Calculated properties

compound & theory & remark & surface-diffusion hop rate per path, lowest-barrier direction, 25 °C [s⁻¹] & surface-diffusion hop rate per path, lowest-barrier direction, 100 °C [s⁻¹] & surface-diffusion hop rate per path, lowest-barrier direction, 250 °C [s⁻¹] & surface-diffusion hop rate per path, lowest-barrier direction, 400 °C [s⁻¹] \\
\hline
one adsorbed In atom on an Mo(211) substrate & transition-state theory on RPBE with r²SCAN+rVV10's prefactor & the same calculation in r2SCAN+rVV10 missed its lab check on barriers & 4e+08 & 2.2e+09 & 1.5e+10 & 4.3e+10 \\